Calculated properties

According to HSE12s, a substitutional Te impurity at the Se site (Te_Se) (site 1 of 3) in monoclinic tantalum selenide Ta5Se8 (C2/m) (1 in 16) has a density of states within about 0.4 eV of the Fermi level of 0.373 states/eV per atom. According to SOGGA, a substitutional Sn impurity at the Al site (Sn_Al) (site 1 of 3) in trigonal Pd13Al9 intermetallic (P-3m1) (1 in 18) has a density of states within about 0.4 eV of the Fermi level of 0.315 states/eV per atom. At the HISS level, a neutral vacancy on the As sublattice (V_As) in trigonal NbZrCAs (P-3m1) (32-atom cell) shows a density of states within about 0.4 eV of the Fermi level of 0.239 states/eV per atom. According to v2-sregTM, monoclinic HfRh6Al5 intermetallic (C2/m) has a density of states within about 0.4 eV of the Fermi level of 0.403 states/eV per atom. At the r2SCAN+rVV10 level, tetragonal Ag7Al intermetallic (P4/mmm) (remark: doubtful) shows a density of states within about 0.4 eV of the Fermi level of 0.282 states/eV per atom. According to HSE06 hybrid DFT, a neutral vacancy on the Y sublattice (V_Y) (site 2 of 3) in tetragonal Mg4Y5Ag intermetallic (P4/mmm) (40-atom cell) has a density of states within about 0.4 eV of the Fermi level of 0.790 states/eV per atom. According to r2SCAN meta-GGA, a substitutional Li impurity at the Ga site (Li_Ga) (12-fold site) in tetragonal ZrIrGa5 intermetallic (P4/mmm) (1 in 20) has a density of states within about 0.4 eV of the Fermi level of 0.330 states/eV per atom. At the PBEsol+SOC level, cubic PuPt2 intermetallic (Fd-3m) shows a density of states within about 0.4 eV of the Fermi level of 1.917 states/eV per atom, a largest spin moment on one atom of 4.704 μB and a largest orbital moment on one atom, in size of 2.612 μB. According to HISS, a neutral vacancy on the Zr sublattice (V_Zr) in tetragonal Zr4FeGa intermetallic (P4/mcc) (24-atom cell) has a density of states within about 0.4 eV of the Fermi level of 0.768 states/eV per atom. According to r2SCAN meta-GGA, Zr substituting for Ti in Ti2Co3Al (Cmmm) (1 in 8) has a density of states within about 0.4 eV of the Fermi level of 0.357 states/eV per atom, a spin polarisation near the Fermi level of 78.28 %, a net spin moment of the cell of 8.051 μB and a largest spin moment on one atom of 1.190 μB. At the optB86b-vdW level, cubic YNi4In intermetallic (F-43m) shows a density of states within about 0.4 eV of the Fermi level of 0.780 states/eV per atom. According to HSE06 hybrid DFT, a neutral vacancy on the Ag sublattice (V_Ag) in tetragonal TiAgAl2 intermetallic (P4mm) (32-atom cell) has a density of states within about 0.4 eV of the Fermi level of 0.430 states/eV per atom. According to r2SCAN meta-GGA, a substitutional Ti impurity at the Zr site (Ti_Zr) in rhombohedral Hf2ZrFe9 intermetallic (R-3m) (1 in 4) (remark: doubtful) has a density of states within about 0.4 eV of the Fermi level of 0.508 states/eV per atom, a spin polarisation near the Fermi level of -20.09 %, a net spin moment of the cell of 72.24 μB and a largest spin moment on one atom of 2.655 μB. At the v2-sregTM level, orthorhombic scandium sulfide Sc3S4 (Cmmm) shows a density of states within about 0.4 eV of the Fermi level of 0.291 states/eV per atom. At the OFR2 level, a neutral As antisite on the Se site (As_Se) in monoclinic Sn4AsSeS2 (P2/m) (32-atom cell) shows a density of states within about 0.4 eV of the Fermi level of 0.371 states/eV per atom. According to HSE12s, HfZr2Tl6Ga3 (Fmmm) has a density of states within about 0.4 eV of the Fermi level of 0.301 states/eV per atom and an energy of mixing from ZrTl2Ga and HfTl2Ga in the I4/mmm structure of -0.485 meV/atom. According to HSE06 hybrid DFT, a substitutional Ge impurity at the As site (Ge_As) in rhombohedral Sc8CAs3S3 (R-3m) (1 in 6) has a density of states within about 0.4 eV of the Fermi level of 0.416 states/eV per atom. According to DFT-LDA, a neutral vacancy on the Se sublattice (V_Se) (site 2 of 2) in orthorhombic ordered ScSe0.8S0.2 (Immm) (30-atom cell) has a density of states within about 0.4 eV of the Fermi level of 0.649 states/eV per atom. At the mBEEF level, cubic iron silicide Fe11Si5 (Pm-3m) shows a density of states within about 0.4 eV of the Fermi level of 0.572 states/eV per atom, a spin polarisation near the Fermi level of 57.40 % and a largest spin moment on one atom of 2.852 μB. At the r2SCAN meta-GGA level, a neutral Pt antisite on the Nb site (Pt_Nb) in tetragonal NbRu2Pt intermetallic (P4/mmm) (32-atom cell) shows a density of states within about 0.4 eV of the Fermi level of 0.816 states/eV per atom. According to r2SCAN+rVV10, a substitutional Ni impurity at the Pd site (Ni_Pd) in tetragonal HfPdCu intermetallic (P4/nmm) (1 in 8) has a density of states within about 0.4 eV of the Fermi level of 0.313 states/eV per atom. According to DFT (PBEsol), a substitutional Hf impurity at the Nb site (Hf_Nb) (site 2 of 2) in orthorhombic NbRh intermetallic (Pmma) (1 in 12) has a density of states within about 0.4 eV of the Fermi level of 0.882 states/eV per atom. According to r2SCAN meta-GGA, rhombohedral ordered ZrW0.5Mo1.5 (R-3m) has a density of states within about 0.4 eV of the Fermi level of 0.543 states/eV per atom. At the MS-B86bl level, orthorhombic Y2Pd4GaSn3 intermetallic (C222) shows a density of states within about 0.4 eV of the Fermi level of 0.493 states/eV per atom. According to BEEF-vdW, a substitutional Mo impurity at the Zr site (Mo_Zr) in trigonal scandium zirconium nitride Sc2ZrN3 (P-3m1) (1 in 4) has a density of states within about 0.4 eV of the Fermi level of 0.238 states/eV per atom. At the r2SCAN+SOC level, rhombohedral platinum copper selenide Pt4CuSe8 (R-3m) shows a density of states within about 0.4 eV of the Fermi level of 0.231 states/eV per atom. At the HSE06 hybrid DFT level, a neutral vacancy on the Y sublattice (V_Y) in rhombohedral lanthanum yttrium scandium selenide La3Y3ScSe8 (R-3m) (30-atom cell) shows a density of states within about 0.4 eV of the Fermi level of 0.322 states/eV per atom. At the DFT-LDA level, a substitutional Fe impurity at the Cr site (Fe_Cr) in cubic CrCu7 intermetallic (Fm-3m) (1 in 4) shows a density of states within about 0.4 eV of the Fermi level of 0.506 states/eV per atom, a spin polarisation near the Fermi level of -23.28 %, a net spin moment of the cell of 13.97 μB and a largest spin moment on one atom of 3.193 μB. At the DFT (PBEsol) level, a neutral Ni vacancy (site 8 of 8) in Ni31Si12 (P321) (43-atom cell) shows a density of states within about 0.4 eV of the Fermi level of 0.700 states/eV per atom. According to BEEF-vdW, a neutral Co vacancy in CoAgCu (C2/m) (36-atom cell) has a density of states within about 0.4 eV of the Fermi level of 0.757 states/eV per atom, a spin polarisation near the Fermi level of -55.23 %, a net spin moment of the cell of 17.05 μB and a largest spin moment on one atom of 1.656 μB. At the r2SCAN meta-GGA level, a substitutional Pd impurity at the Ag site (Pd_Ag) in orthorhombic lanthanum rhodium silver germanide La3Rh2Ag2Ge4 (Immm) (1 in 6) shows a density of states within about 0.4 eV of the Fermi level of 0.588 states/eV per atom. At the SCAN+rVV10 level, tetragonal Ti4WIn3 intermetallic (P4/mmm) shows a density of states within about 0.4 eV of the Fermi level of 0.705 states/eV per atom.